Computed values

DFT-PBE gives V3Sb [Pm-3n] (using the Ti3Sb cell parameters) (remark: doubtful) a D(E) averaged from about 0.2 eV below to about 0.2 eV above EF of 0.798 states/eV per atom.
DFT-PBE gives HfZr2Nb2N5 [R3m] (at 8 gigapascals) a D(E) averaged from about 0.2 eV below to about 0.2 eV above EF of 0.350 states/eV per atom.
revPBE predicts that VNb2WC4 [Pmm2] (using the TaNb2WC4 cell parameters) has a D(E) averaged from about 0.2 eV below to about 0.2 eV above EF of 0.724 states/eV per atom.
DFT (LDA) gives NiZnInBi [P3m1] (biaxially strained by +0.5% in the (0001) plane) a D(E) averaged from about 0.2 eV below to about 0.2 eV above EF of 0.382 states/eV per atom, an average electron speed at the Fermi level of 8.228 10⁵ m/s, an E_strained − E_unstrained of 0.431 meV per atom and an average in-plane stress (tensile positive) of 0.754 GPa.
DFT-PBE predicts that Pt2NiCuAl5 [P3m1] has a D(E) averaged from about 0.2 eV below to about 0.2 eV above EF of 0.503 states/eV per atom.
PBE+SOC gives L12 ScPd3 a D(E) averaged from about 0.2 eV below to about 0.2 eV above EF of 0.645 states/eV per atom and an average electron speed at the Fermi level of 3.689 10⁵ m/s.
DFT-PBEsol predicts that SnGe [F222] has a D(E) averaged from about 0.2 eV below to about 0.2 eV above EF of 0.456 states/eV per atom.
SCAN gives RhPd [P4/mmm] (-1.2% uniaxial strain along [110]) a D(E) averaged from about 0.2 eV below to about 0.2 eV above EF of 1.629 states/eV per atom, an average electron speed at the Fermi level of 3.800 10⁵ m/s, an E_strained − E_unstrained of 1.500 meV per atom and a stress along the uniaxial loading direction (positive for tension) of -2.415 GPa.
optB88-vdW gives MoReS2Se2 [P3m1] (at 1.5 GPa) a D(E) averaged from about 0.2 eV below to about 0.2 eV above EF of 0.578 states/eV per atom.
RPBE gives SnZr2CGe2 [P3m1] a D(E) averaged from about 0.2 eV below to about 0.2 eV above EF of 0.550 states/eV per atom.
DFT (r2SCAN) gives Zr3NbN4 [Cmmm] a D(E) averaged from about 0.2 eV below to about 0.2 eV above EF of 0.365 states/eV per atom.
DFT-PBEsol predicts that CuNi [P-6m2] (using the PdNi cell parameters) (remark: doubtful) has a D(E) averaged from about 0.2 eV below to about 0.2 eV above EF of 1.066 states/eV per atom, a near-EF spin polarization of -30.14 % and an unscreened plasma frequency along c of 3.752 eV.